DFT results

compound & system & functional & remark & ΔG$_{PC}$ relative to isolated reactants (T = 25 °C) [kJ mol⁻¹] \\
\hline
aqueous Si-Ge scission with OH⁻ as the etching species (SiH$_{2}$(GeH$_{3}$)-GeH$_{3}$ cluster for SiGe) & 6 further explicit waters, etchant at 1 mol/L, associative path & ωB97M-V/SMD//B3LYP-D4 & this method missed its lab check & -59.5 \\
In–O bond cleavage in the indium silicate cluster model [In(OH)$_{3}$–OSi(OH)$_{3}$]⁻ by aqueous HF & 3 further explicit waters, etchant at 1 mol/L, a path on which the metal first binds the new group & LC-ωPBE-D3(BJ)/SMD//B3LYP-D4 & this method missed its lab check; includes the metal's uptake of water; the metal may hold too few waters; forms with a further bridge, which can be much lower, were left out & -19.8 \\
Si–O scission in Si(OH)$_{3}$–OAl(OH)$_{3}$⁻ by OH⁻ in aqueous solution (cluster model for Al-bearing silicate) & 3 further explicit waters, etchant at 1 mol/L, associative path & ωB97M-V/SMD//B3LYP-D4 & this method missed its lab check; continuum solvation is poor at so high a charge; includes the metal's uptake of water; the metal may hold too few waters; forms with a further bridge, which can be much lower, were left out & 9.8 \\
F⁻-induced Si-Ge bond rupture with NH$_{4}$⁺ present in the SiH$_{2}$(OH)-GeH$_{3}$ cluster model of SiGe in aqueous media & 3 further explicit waters, etchant at 1 mol/L, its parts already together, associative path & LC-ωPBE-D3(BJ)/SMD//B3LYP-D4 & this method missed its lab check & -55.3 \\
Ge–O bond scission in Ge(OH)$_{3}$-OGe(OH)$_{3}$, a molecular model of GeO$_{2}$, via acidic hydrolysis with H$_{3}$O⁺ in water & 1 further explicit water, etchant at 1 mol/L, associative path & ωB97M-V/C-PCM//B3LYP-D4 & this method missed its lab check; with so few waters the separated reactants lie too high, so the etchant seems too reactive & 34.4 \\